cobalt(II) telluride in P63/mmc, at 2 GPa by PET-OMat-S (machine-learned potential) -> volume 17.1 Å³ per atom
BaAg2GeS4 in I-42m, +2% biaxial strain in the (001) plane by PET-OMat-S+D3(BJ) (machine-learned potential) -> energy relative to the unstrained cell 5.385 meV/atom, mean in-plane stress, positive in tension 1.883 GPa
Ba2LaTaO6 in R-3, +1.5% biaxial strain in the (0001) plane by PW91 -> mean electron effective mass 0.81 electron masses
double perovskite cesium sodium scandium chloride in Fm-3m by PBEsol -> density 3.221 g/cm³, mean distance to the nearest neighbour 2.739 Å, lattice constant a 10.41 Å, mean distance from the Sc site to its 6 nearest neighbours 2.470 Å [lab value: a = 10.488 Å (elpasolite (cubic K2NaAlF6 type), powder X-ray diffraction)]
In2Ga3AuSb6 in P3m1 by LDA -> density 6.365 g/cm³, mean distance to the nearest neighbour 2.654 Å, lattice constant a 4.364 Å, lattice constant c 21.61 Å, mean distance from the Au site to its 4 nearest neighbours 2.647 Å
MoPtNi in Imm2, -1% uniaxial strain along [001] by PBEsol -> volume 13.4 Å³ per atom
Ru7Pt3 in Amm2, +1.2% uniaxial strain along [001] by PBEsol -> density of states within about 0.2 eV of the Fermi level 1.027 states/eV per atom, energy relative to the unstrained cell 2.585 meV/atom, uniaxial stress, positive in tension 4.984 GPa
marcasite-type iron diselenide in Pnnm by GW (G0W0 from PBE) -> calculated band gap 0.62 eV [lab value: band gap = 0.9 eV]